Calculated properties

Na2PbNiO4 (C2/c); r²SCAN+U; K0: 98 GPa